Computed values

| crystal | system | theory | remark | lower bound on the uptake rate on Pt(111) relative to that on SiO2 at 150 °C, as log10 | lower bound on the uptake rate on Pt(111) relative to that on SiO2 at 250 °C, as log10 | maximum log10 ratio of uptake rates, Pt(111) over SiO2, at 150 °C (upper bound) | maximum log10 ratio of uptake rates, Pt(111) over SiO2, at 250 °C (upper bound) |
|---|---|---|---|---|---|---|---|
| bare Pt(111) surface relative to amorphous SiO2 with 4.1 OH nm⁻² | initial uptake of tricarbonyl(trimethylenemethane)ruthenium after the inhibitor (dimethylamino)trimethylsilane (100 Pa; a full layer wherever it stays), 10 Pa precursor partial pressure | transition-state theory on optB88-vdW//r2SCAN+rVV10 (no better than guessing on published processes) | r2SCAN+rVV10 missed its lab check on sticking probabilities; first steps on ideal surfaces, not a film's selectivity; one patch of a glass that a learned potential made; the limits are for a further step that takes 1 s or no time; the reference surface relaxed to a lower form; the slab has a lower form; this approach missed its lab check on selectivity; uptake on Pt(111) is rough; uptake on SiO2 is rough | 19.4 | 15.7 | 23.9 | 20.3 |